{"formula": "matlockite-type BaFI(100) surface", "case": "9.2 Å film", "xc": "HSE06@PBE", "IP [eV]": 5.84}
{"formula": "antifluorite Rb₂S(111) surface", "sg": "Fm3̄m", "case": "4.5 Å film", "xc": "PBE+D4", "CBM depth below vacuum [eV]": 1.16}
{"formula": "TaS2", "case": "neutral S-on-Ta antisite in a sheet, 36-atom cell", "xc": "r²SCAN", "vertical distance between the top and bottom atoms [Å]": 3.096, "avg. 1NN radial relaxation around the defect (+ outward, − inward) [Å]": -0.144, "max. displacement of host atoms [Å]": 0.176}
{"formula": "MnCoPtNi", "sg": "Pmm2", "xc": "SevenNet-0 (machine-learned potential)", "atomic volume [Å³/atom]": 12.2}
{"formula": "NiSi", "case": "slab model of the (001) surface, about 8 Å thick, with Ge for the outermost Si", "xc": "WC", "computed VBM–CBM gap [eV]": 0.00}
{"formula": "ScTaGa₂Si₂", "sg": "C2", "xc": "PBE", "minimum distance between any two atoms [Å]": 2.666}
{"formula": "Ir3Ru", "sg": "Imm2", "xc": "PBEsol", "average distance between Ir and its 12 nearest neighbours [Å]": 2.701}
{"formula": "HfZrCN", "sg": "R3m", "xc": "PBEsol", "D(E) averaged from about 0.2 eV below to about 0.2 eV above EF [states/eV per atom]": 0.241, "⟨vF⟩ [10⁵ m/s]": 8.550}
{"formula": "MnSb4", "sg": "C2/m", "xc": "PBE", "lattice constant a [Å]": 12.07, "unit-cell edge length b [Å]": 4.200, "c [Å]": 5.788, "density ρ [g cm⁻³]": 6.516, "⟨dNN⟩ [Å]": 2.642, "β (conventional cell) [°]": 109.7}
{"formula": "MgCdO2", "sg": "P4/mmm", "xc": "HSE06@PBE", "computed minimum direct energy gap [eV]": 3.413}
{"formula": "Zr2Br7Cl", "sg": "P1", "xc": "PBE+D3(BJ)", "remark": "doubtful", "average electron effective mass [m0]": 3.05}
{"formula": "BiSb₂Te₃", "sg": "P3m1", "case": "chlorine-for-tellurium substitution (site 2 of 6), 1 in 18", "xc": "PBE+D3", "remark": "doubtful: it includes the strain energy of another functional's geometry", "ΔE_sub [eV]": -0.48}
{"formula": "EuCo₂Si₂", "sg": "I4/mmm", "xc": "PBE", "highest spin moment of any atom [μB]": 6.403}
{"formula": "NbSSe", "sg": "P3̄m1", "xc": "PBE+D3(BJ)", "atomic volume [Å³/atom]": 19.9}
{"formula": "InBAs₂(112̄0) surface", "sg": "R3m", "case": "7.5 Å film", "xc": "LDA", "⟨dNN⟩ [Å]": 2.176, "extent of the slab's atomic coordinates along the surface normal [Å]": 6.811, "minimum distance between any two atoms [Å]": 2.016}
{"formula": "AlTaN₂O(010) surface", "sg": "Cc", "case": "6.1 Å film", "xc": "B3LYP", "computed minimum direct energy gap [eV]": 2.635}